DFT results

With ωB97M(2)//PBE0-D3(BJ), we obtain for the gas-phase reaction Ru(CO)4(PF3) → Ru(CO)4 + PF3 (remark: this method missed its lab check) a bond dissociation enthalpy (BDE) at 298 K of 151.5 kJ mol⁻¹.

With CCSD(T)//PBE0-D3(BJ), we obtain for the gas-phase reaction SEt → S + Et (remark: not checked against measurements) a bond dissociation enthalpy (BDE) at 298 K of 291.9 kJ mol⁻¹.